Computed values

Crystal  Functional  Remark  Result
HgIn(011̄2) on a Ni(100) substrate  r2SCAN+rVV10  -  work of separation 2.84 J/m²; shortest distance across 2.57 Å; contact potential -1.04 eV
P-4m2 InGaP2(100) [zincblende (110)] on Fd-3m Ge(110)  r2SCAN+rVV10  -  work of separation 2.22 J/m²; shortest distance across 2.35 Å; interface dipole 0.0787 eV
NaScO₂(0001) on a Ge(110) substrate, fit 2  r2SCAN+rVV10  -  work of separation 0.427 J/m²; shortest distance across 3.03 Å; interface dipole -2.91 eV
Nb₂O₅(100) on a CaPtF₆(011̄2) substrate  r2SCAN+rVV10  -  work of separation 0.949 J/m²; shortest distance across 2.19 Å; interface dipole -0.311 eV
Sb₂S₃(100) on an AlInP₂(100) [zincblende (110)] substrate, fit 4  r2SCAN+rVV10  -  work of separation 0.517 J/m²; shortest distance across 2.31 Å; interface dipole -0.426 eV
YGa₂(101̄1) on a Cd(0001) substrate  r2SCAN+rVV10  -  work of separation 1.31 J/m²; shortest distance across 2.67 Å; contact potential 0.300 eV
Pnma BaCu2S2(101) on Fd-3m Si(111)  r2SCAN+rVV10  -  work of separation 2.15 J/m²; shortest distance across 2.23 Å; interface dipole -0.745 eV
CaF₂(110) on a NiF₂(100) substrate  r2SCAN+rVV10  -  work of separation 0.661 J/m²; shortest distance across 1.88 Å; interface dipole -1.48 eV
Ba₃SiO₅(110) on a ZnO(112̄0) substrate  r2SCAN+rVV10  -  work of separation 1.57 J/m²; shortest distance across 1.91 Å; interface dipole -2.08 eV
Ccce AuSn4(010) on I-4 Ni3P(110)  r2SCAN+rVV10  -  work of separation 1.71 J/m²; shortest distance across 2.54 Å; contact potential -0.715 eV
CuInS₂(110) on a BeTe(110) substrate  r2SCAN+rVV10  -  work of separation 1.30 J/m²; shortest distance across 2.07 Å; interface dipole -0.0138 eV
V₃B₄(001) on an Au(111) substrate  r2SCAN+rVV10  -  work of separation 3.46 J/m²; shortest distance across 2.58 Å; contact potential -1.14 eV
ScSe(100) on a BaO(100) substrate  r2SCAN+rVV10  this method failed a lab check: work of separation  work of separation 1.33 J/m²
InAs(100) on a Cu₂ZnSiTe₄(001) substrate  r2SCAN+rVV10  -  work of separation 1.16 J/m²; shortest distance across 2.35 Å; interface dipole 0.486 eV
V₃Sb(110) on a ScAlO₃(100) substrate  r2SCAN+rVV10  this method failed a lab check: work of separation  work of separation 2.65 J/m²
In(110) on a ZrGe₂(010) substrate, fit 2  r2SCAN+rVV10  -  work of separation 1.72 J/m²; shortest distance across 2.75 Å; contact potential -0.270 eV
hexagonal MoTe₂(0001) on a SnS(100) substrate  r2SCAN+rVV10  -  work of separation 0.383 J/m²; shortest distance across 3.60 Å; interface dipole 0.0282 eV
ScTe(101̄1) on an Au(100) substrate  r2SCAN+rVV10  -  work of separation 2.49 J/m²; shortest distance across 2.74 Å; contact potential -1.53 eV
Cr(110) deposited on Ti-terminated Ti₃AlC₂(0001)  r2SCAN+rVV10  -  work of separation 4.22 J/m²; work of adhesion (at most twice the metal's surface energy) 4.22 J/m²; spacing 2.44 Å
NiSi(001) on a Mg(0001) substrate  r2SCAN+rVV10  -  work of separation 2.36 J/m²; shortest distance across 2.60 Å; contact potential 0.747 eV
BaSi₂O₅(100) on a CaI₂(0001) substrate  r2SCAN+rVV10  -  work of separation 0.199 J/m²; shortest distance across 3.42 Å; interface dipole -0.101 eV
Ir(110) on an orthorhombic BaTiO₃(100) substrate  r2SCAN+rVV10  this method failed a lab check: work of separation  work of separation 2.26 J/m²
ZrTe₃(001) on a LiGa(100) substrate, fit 2  r2SCAN+rVV10  -  work of separation 0.791 J/m²; shortest distance across 2.63 Å; contact potential 1.07 eV
Ta₂Si(112) on a TaAs₂(101̄) substrate  r2SCAN+rVV10  -  work of separation 2.71 J/m²; shortest distance across 2.43 Å; contact potential -1.21 eV
Re(101̄0) on a WC(101̄0) substrate  r2SCAN+rVV10  -  work of separation 5.52 J/m²; shortest distance across 1.93 Å; contact potential -0.661 eV
RuAl(111) on a Rb₂PbCl₆(111) substrate  r2SCAN+rVV10  this method failed a lab check: work of separation  work of separation 2.10 J/m²
tetragonal PbTiO₃(210) on a Mg₃NF₃(100) substrate  r2SCAN+rVV10  -  work of separation 1.54 J/m²; shortest distance across 1.98 Å; interface dipole 0.240 eV
MoSi₂(110) on a V₂AlC(0001) substrate  r2SCAN+rVV10  -  work of separation 5.10 J/m²; shortest distance across 2.42 Å; contact potential -0.776 eV
ScNi₂(110) on an AlTaO₄(010) substrate  r2SCAN+rVV10  this method failed a lab check: work of separation  work of separation 1.75 J/m²
CuAl(112̄) on a Zn₂SnO₄(100) [spinel (110)] substrate  r2SCAN+rVV10  this method failed a lab check: work of separation  work of separation 2.28 J/m²
Pm-3m YMg(110) on Fd-3m La2Hf2O7(110)  r2SCAN+rVV10  this method failed a lab check: work of separation  work of separation 1.19 J/m²
Ti(101̄1) on a TiIr₃(111) substrate  r2SCAN+rVV10  -  work of separation 5.64 J/m²; shortest distance across 2.41 Å; contact potential -0.916 eV